First-principles data

r2SCAN gives the (120) surface of YMg5Pd6 (space group Cmmm) a work function of 3.7 eV. r2SCAN predicts that the (110) surface of MnFe3 (space group P4/mmm) has a work function of 4.5 eV. PBEsol predicts that a (001)-oriented BaCu6As2 surface (space group P4/mmm) has a work function of 1.5 eV. r2SCAN gives the (150) surface of MgZr8 (space group Cmcm) a work function of 3.4 eV. r2SCAN predicts that a (010)-oriented Dy2Rh3Si5 surface (space group C2/c) has a work function of 4.1 eV. r2SCAN gives a (10-10)-oriented Zr5ZnSb3 surface (space group P6_3/mcm) a work function of 4.1 eV. r2SCAN gives the (111) surface of ε-Ti2N (space group P42/mnm) a work function of 4.2 eV. r2SCAN gives a (101)-oriented LaPd2Al2 surface (space group P4/nmm) a work function of 3.1 eV.